{"compound": "Ti2SiGeO8", "space_group": "Immm, no. 71", "method": "SevenNet-l3i5 (machine-learned potential)", "volume [A^3/atom]": 9.8}
{"compound": "cubic diamond (carbon)", "system": "substitutional silicon impurity (Si_{C}), 1/54 substitution", "method": "DFT (PBEsol)", "unit cell dimension a [Å]": 3.589, "average distance from the dopant site to its 4 nearest neighbors [Å]": 1.726, "per-atom volume change ΔV/V0 [%]": 3.027}
{"compound": "SnSSe", "space_group": "P3m1, no. 156", "system": "isolated sheet, 3L", "method": "PBE+D3(BJ)", "remark": "doubtful", "electron affinity [eV]": 5.55}
{"compound": "Fe2AlO4 spinel", "space_group": "Fd-3m, no. 227", "system": "lead on the aluminum site (Pb_{Al}), 1/4 substitution", "method": "DFT (PBEsol)", "unit cell dimension a [Å]": 8.406, "average distance from the dopant site to its 4 nearest neighbors [Å]": 2.140, "per-atom volume change ΔV/V0 [%]": 5.433}